First-principles data

Within DFT-r2SCAN, a (110) slab of Ba2Cu3VS6 (C2/c) (S-terminated, with S and Ba beneath) is found to have a surface formation energy of 0.33 J m⁻².
Within DFT-r2SCAN, a (001) slab of Bi2O(SO4)2 (P-1) (O-terminated, with O and O beneath) is found to have a surface formation energy of 0.40 J m⁻².
A (110) slab of mullite-type Al5O6(BO3) (terminated by O (out of AlO2), with AlO (out of AlO2) and Al beneath) was studied in DFT-r2SCAN, where its surface formation energy equals 2.02 J m⁻².
Within DFT-r2SCAN, the (010) surface of RhAsS (Pca21) (ending in S over Rh) is found to have a surface formation energy of 0.94 J m⁻².
The (131) surface of LaRhGe2 (Cmcm) (ending in Rh over Ge) was studied in DFT-r2SCAN, where its surface formation energy equals 1.06 J m⁻².
Within DFT-r2SCAN, a (10-1) slab of Y2PdAu (P2_1/m) (Pd-terminated, with Y beneath) is found to have a surface formation energy of 1.29 J m⁻².
The (100) surface of Ag2CdSiTe2Se2 (C2) (ending in half a plane of Ag over Te) was studied in r²SCAN+rVV10, where its surface formation energy equals 0.34 J m⁻².
A (100) slab of Ta3Ni2Si (Fd-3m) (terminated by half a plane of Si, with 2 Ni beneath) was studied in DFT-r2SCAN, where its surface formation energy equals 2.86 J m⁻².
Within DFT-r2SCAN, a (100) slab of Co3Ga (Pmmn) (Co3Ga-terminated, with Co3Ga beneath) is found to have a surface formation energy of 1.66 J m⁻².
A (110) slab of columbite-type MgV2O6 (O-terminated, with O and V beneath) was studied in DFT-r2SCAN, where its surface formation energy equals 0.83 J m⁻².
Within DFT-r2SCAN, a (110) slab of Ba2PtO3 (Immm) (terminated by half a plane of O, with Ba2PtO2 beneath) is found to have a surface formation energy of 0.72 J m⁻².
A (101) slab of Sr2As (I4/mmm) (terminated by half a plane of Sr, with Sr and As beneath) was studied in r²SCAN+rVV10, where its surface formation energy equals 0.52 J m⁻².
A (10-11) slab of Y5In3 (P6_3/mcm) (Y-terminated, with In beneath) was studied in DFT-r2SCAN, where its surface formation energy equals 1.13 J m⁻².
A (11-2) slab of Sc6CP2Se3 (C2/m) (Sc-terminated, with Sc4CP2Se3 beneath) was studied in DFT-r2SCAN, where its surface formation energy equals 0.69 J m⁻².
The (110) surface of HoAuPb (F-43m) (ending in HoAuPb over HoAuPb) was studied in DFT-r2SCAN, where its surface formation energy equals 1.18 J m⁻².
Within DFT-r2SCAN, a (10-10) slab of TaNiP8 (P-31c) (TaP4-terminated, with 2 P beneath) is found to have a surface formation energy of 1.13 J m⁻².
Within r²SCAN+U, a (011) slab of monoclinic WO2 (P2_1/c) (O-terminated, with O and W4O4 beneath) is found to have a surface formation energy of 1.65 J m⁻².
Within DFT-r2SCAN, a (110) slab of Sc5NiCu4 (P4/mmm) (Sc5NiCu4-terminated, with Sc5NiCu4 beneath) is found to have a surface formation energy of 1.41 J m⁻².
Within DFT-r2SCAN, a (100) slab of HoNiO3 perovskite (Pnma) (terminated by 2 O, with Ho beneath) is found to have a surface formation energy of 1.58 J m⁻².
Within DFT-r2SCAN, a (100) slab of FeCo3Al2 (P4/mmm) (terminated by half a plane of Co, with FeAl2 beneath) is found to have a surface formation energy of 2.81 J m⁻².
Within DFT-r2SCAN, the (111) surface of LaYCuSi3 (Fmmm) (ending in 2 Si over LaY) is found to have a surface formation energy of 1.16 J m⁻².
Within DFT-r2SCAN, a (101) slab of Sr3Cd8Ge4 (I4/mmm) (terminated by half a plane of Sr, with Cd and Cd beneath) is found to have a surface formation energy of 0.81 J m⁻².
The (11-20) surface of Y3CuSiS7 (P63) (ending in Y over YS) was studied in DFT-r2SCAN, where its surface formation energy equals 0.91 J m⁻².
Within DFT-r2SCAN, a (001) slab of monoclinic Ba2BiTaO6 (terminated by half a plane of Bi, with O beneath) is found to have a surface formation energy of 0.70 J m⁻².